| crystal | space group | case | theory | remark | defect formation energy [eV] |
|---|---|---|---|---|---|
| rhombohedral Ge1 S1 Sn1 Te1 | R3m, rhombohedral | neutral point defect Ge_Sn, pure-element reservoirs, 28-atom supercell | r²SCAN | doubtful: it includes the strain energy of another functional's geometry | 0.49 |